Task: estimate the ωB97M-V//ωB97X-D3(BJ) result for gaseous SiHFBrI (name: bromofluoroiodosilane).
Answer: cation relaxation energy (E_relaxed − E_neutral geometry) -0.38 eV

Q: What does r2SCAN give for an In atom (bonded to 6 O; 3.98 Å from the defect) at interstitial H (charge +1; as a hydroxyl; nearest metals Ga at 2.5 Å, Ga at 2.7 Å, In at 2.7 Å, In at 2.7 Å and Ga at 2.8 Å) in amorphous indium gallium oxide with an atomic In:Ga ratio of 1:1 (remark: such values missed their lab check, which had only other elements; a learned potential made the glass)?
A: The C_Q(¹¹⁵In) is 200 MHz and the EFG tensor asymmetry is 0.20.

Task: estimate the detailed balance with unit sticking on rev-vdW-DF2 result for CO₂ on the (111) surface of nickel (remark: this method missed its lab check on binding energies).
Answer: lg(k_des/s⁻¹) at T = 200 °C 12.5, lg(k_des/s⁻¹) at T = 300 °C 12.6 and lg(k_des/s⁻¹) at T = 400 °C 12.7

Q: What does r2SCAN give for polar orthorhombic (Pca21) HfO₂ with In on 3.12% of the cation sites and Ta on 3.12% of the cation sites (0 GPa, Hf₃₀InTaO₆₄ quasirandom supercell, single configuration, single domain, 1-axis on the long axis, 3-axis on the polarization vector as defined from cubic fluorite) (remark: not checked against measurements)?
A: The stiffness matrix element C44 is 96 GPa, the stiffness matrix element C55 is 91 GPa and the stiffness matrix element C66 is 134 GPa.

Task: estimate the r²SCAN with HSE06 band edges result for a vanadium-for-Ta substitution in B-Ta₂O₅ [C2/c, No. 15] (remark: less sure for a partly filled d or f shell; the host's gap is unsure; this method missed its lab check).
Answer: acceptor ionization energy (0/1-) 2.75 eV, trap depth E_c − E_t (0/1-) 1.99 eV, trap level E_t − E_v (1-/2-) 3.45 eV, trap depth E_c − E_t (1-/2-) 1.29 eV, trap level E_t − E_v (2-/3-) 4.25 eV and trap depth E_c − E_t (2-/3-) 0.49 eV

Task: estimate the RPBE ΔSCF on r²SCAN+rVV10 geometries result for an N atom (bonded to H, N and C) of intact adsorbed benzotriazole on Cu(111) (clean surface) (adsorbate coverage of 1.14 per nm²) (remark: not checked against measurements).
Answer: core-level N 1s binding-energy shift (relative to N bonded to H, C and N in gaseous benzotriazole, after adding the adsorbate-free surface's work function) -1.22 eV

Q: What does HSE06 on r²SCAN geometries give for a Zn atom (neighbours O at 1.91, 2.00, 2.03 and 2.43 Å; H at 1.81 Å; nearest metal Ga at 2.98 Å; 1.81 Å from the defect) at interstitial H (charge 0; as H on metal; nearest metals Zn at 1.8 Å, Zn at 2.3 Å, Zn at 2.3 Å, Ga at 2.3 Å and Ga at 2.5 Å) in a-In–Ga–Zn–O with cation ratio In:Ga:Zn = 4:1:1 (remark: a learned potential made the glass; the structure isn't a minimum in HSE06; the isotropic part lacks core polarization; this form is never the stable one in HSE06)?
A: The zinc-67 isotropic hyperfine constant is 28.6 MHz, the principal ⁶⁷Zn hyperfine coupling constant of smallest magnitude is 18.8 MHz, the intermediate-magnitude principal component of the zinc-67 hyperfine interaction is 20.7 MHz and the ⁶⁷Zn hyperfine tensor eigenvalue of greatest magnitude is 46.4 MHz.

Task: estimate the r²SCAN ΔSCF on HSE06 geometries result for an O atom (bonded to 1 Si at 1.53 Å; 0.0 Å from the defect's centre; 5.5 Å into the amorphous SiO2 from the interface) at an O dangling bond (backed by one Si) (charge -1; 5.5 Å into the amorphous SiO2 from the interface) in a stack of SiO2 on Si(001) under 1.5% biaxial tension (remark: atoms' shifts narrowly missed their lab check; one small model of the interface).
Answer: O 1s core-level shift with respect to the mean binding energy in the interior of a-SiO₂ without the defect -5.37 eV

Q: What does PBEsol on HSE06 geometries give for an O vacancy in α-quartz SiO₂ [P3₂21, No. 154] (charge +1, spin 1/2, about C1 symmetry, nucleus: O with 2 Si at 1.61 to 1.62 Å, 1.62 Å from the atom with the most spin, the highest in isotropic coupling's size of 3 such) (remark: this charge is never the stable one)?
A: The isotropic ¹⁷O HFCC is -97.4 MHz, the anisotropic ¹⁷O hyperfine coupling constant b (A∥ = a + 2b) is -8.21 MHz, the ¹⁷O C_Q is -5.13 MHz and the spin-up minus spin-down electron count in the atom's Voronoi cell is 0.063 electrons.

Q: What does BEEF-vdW on rescaled rev-vdW-DF2 geometries give for one Br atom replacing one Si atom 5.6 Å under the Si-terminated (021) face of ZrSi₂ (axes c < a < b) (remark: the same calculation in rev-vdW-DF2 missed its lab check on pure metals)?
A: The ΔE for host + HBr(g) → host with Br replacing one Si + ½ H₂(g) + Si(s) is 2.64 eV.

Task: estimate the r2SCAN result for a complex of a F-for-N substitution and a P-for-N substitution in GaN (net charge 0 e).
Answer: Bader atomic charge at a single Ga site (distance to defect centre: 1.8 Å) 0.91 e, mean Bader charge on 2 Ga atoms at 2.5 Å from the defect centre 1.67 e, Bader atomic charge at a single N site (distance to defect centre: 2.6 Å) -1.60 e, mean Bader charge on 2 Ga atoms at 2.7 Å from the defect centre 1.44 e, Bader atomic charge at a single Ga site (distance to defect centre: 3.0 Å) 1.63 e and mean Bader charge on 2 N atoms at 3.2 Å from the defect centre -1.60 e

Q: What does rev-vdW-DF2 give for pseudomorphic molybdenum on tantalum (110) (remark: the same calculation in r2SCAN+rVV10 missed its lab check on wetting)?
A: The ΔE per atom for adding monolayer 1 from unstrained bulk metal (< 0 for wetting) is 0.10 eV, the per-atom energy of added monolayer 2 with the unstrained bulk metal as zero is 0.08 eV, the per-atom energy of added monolayer 3 with the unstrained bulk metal as zero is 0.08 eV, the surface energy change Δγ at 1 ML, with the film metal referenced to its bulk is 0.21 J/m², the E_b(1 ML) = (E_slab + N E_atom − E_ML/slab)/N is 6.66 eV and the subsurface burial energy of the first monolayer, per atom (negative if burial is favored) is -0.20 eV.